Computed values

gaseous GaMe3(PH3), name: trimethyl(phosphine)gallium by G0W0@ωB97X-D3(BJ)//ωB97X-D3(BJ) (remark: not checked against measurements) → binding energy of the occupied level numbered 8 from the HOMO, degenerate sets counted once 21.5 eV, binding energy of the occupied level numbered 9 from the HOMO, degenerate sets counted once 22.0 eV, binding energy of the occupied level numbered 10 from the HOMO, degenerate sets counted once 24.4 eV
gaseous ZnEt2(PMe3), name: diethyl(trimethylphosphine)zinc by G0W0@ωB97X-D3(BJ)//ωB97X-D3(BJ) (remark: not checked against measurements) → binding energy of the occupied level numbered 8 from the HOMO, degenerate sets counted once 13.7 eV, binding energy of the occupied level numbered 9 from the HOMO, degenerate sets counted once 14.1 eV, binding energy of the occupied level numbered 10 from the HOMO, degenerate sets counted once 14.2 eV, binding energy of the occupied level numbered 11 from the HOMO, degenerate sets counted once 14.6 eV, binding energy of the occupied level numbered 12 from the HOMO, degenerate sets counted once 14.6 eV, binding energy of the occupied level numbered 13 from the HOMO, degenerate sets counted once 15.2 eV
gaseous SbCl3(NHMe2), name: trichloro(dimethylamine)antimony by G0W0@ωB97X-D3(BJ)//ωB97X-D3(BJ) (remark: not checked against measurements) → binding energy of the occupied level numbered 8 from the HOMO, degenerate sets counted once 14.2 eV, binding energy of the occupied level numbered 9 from the HOMO, degenerate sets counted once 14.9 eV, binding energy of the occupied level numbered 10 from the HOMO, degenerate sets counted once 16.2 eV, binding energy of the occupied level numbered 11 from the HOMO, degenerate sets counted once 16.5 eV, binding energy of the occupied level numbered 12 from the HOMO, degenerate sets counted once 17.8 eV, binding energy of the occupied level numbered 13 from the HOMO, degenerate sets counted once 18.0 eV
gaseous Sn(NHMe)4, name: tetrakis(methylamido)tin by G0W0@ωB97X-D3(BJ)//ωB97X-D3(BJ) (remark: not checked against measurements) → binding energy of the occupied level numbered 8 from the HOMO, degenerate sets counted once 13.9 eV, binding energy of the occupied level numbered 9 from the HOMO, degenerate sets counted once 14.1 eV, binding energy of the occupied level numbered 10 from the HOMO, degenerate sets counted once 14.6 eV, binding energy of the occupied level numbered 11 from the HOMO, degenerate sets counted once 14.8 eV, binding energy of the occupied level numbered 12 from the HOMO, degenerate sets counted once 15.2 eV, binding energy of the occupied level numbered 13 from the HOMO, degenerate sets counted once 15.5 eV
gaseous GaBr3(C2H4), name: tribromo(ethylene)gallium by G0W0@ωB97X-D3(BJ)//ωB97X-D3(BJ) (remark: not checked against measurements) → binding energy of the occupied level numbered 8 from the HOMO, degenerate sets counted once 16.3 eV, binding energy of the occupied level numbered 9 from the HOMO, degenerate sets counted once 17.8 eV, binding energy of the occupied level numbered 10 from the HOMO, degenerate sets counted once 21.0 eV, binding energy of the occupied level numbered 11 from the HOMO, degenerate sets counted once 23.7 eV, binding energy of the occupied level numbered 12 from the HOMO, degenerate sets counted once 24.2 eV, binding energy of the occupied level numbered 13 from the HOMO, degenerate sets counted once 26.1 eV
gaseous Ga(C5Me5)Me2, name: dimethyl(pentamethylcyclopentadienyl)gallium by G0W0@ωB97X-D3(BJ)//ωB97X-D3(BJ) (remark: not checked against measurements) → binding energy of the occupied level numbered 8 from the HOMO, degenerate sets counted once 14.0 eV, binding energy of the occupied level numbered 9 from the HOMO, degenerate sets counted once 14.4 eV, binding energy of the occupied level numbered 10 from the HOMO, degenerate sets counted once 14.5 eV, binding energy of the occupied level numbered 11 from the HOMO, degenerate sets counted once 15.1 eV, binding energy of the occupied level numbered 12 from the HOMO, degenerate sets counted once 15.2 eV, binding energy of the occupied level numbered 13 from the HOMO, degenerate sets counted once 16.6 eV
gaseous Sn(NMe2)4, name: tetrakis(dimethylamido)tin (TDMASn) by G0W0@ωB97X-D3(BJ)//ωB97X-D3(BJ) (remark: not checked against measurements) → binding energy of the occupied level numbered 8 from the HOMO, degenerate sets counted once 13.8 eV, binding energy of the occupied level numbered 9 from the HOMO, degenerate sets counted once 14.7 eV, binding energy of the occupied level numbered 10 from the HOMO, degenerate sets counted once 15.0 eV, binding energy of the occupied level numbered 11 from the HOMO, degenerate sets counted once 15.1 eV, binding energy of the occupied level numbered 12 from the HOMO, degenerate sets counted once 15.6 eV, binding energy of the occupied level numbered 13 from the HOMO, degenerate sets counted once 15.8 eV
gaseous TeMe(SH), name: methyl(sulfanyl)tellurium by G0W0@ωB97X-D3(BJ)//ωB97X-D3(BJ) (remark: not checked against measurements) → binding energy of the occupied level numbered 8 from the HOMO, degenerate sets counted once 22.6 eV, binding energy of the occupied level numbered 9 from the HOMO, degenerate sets counted once 23.4 eV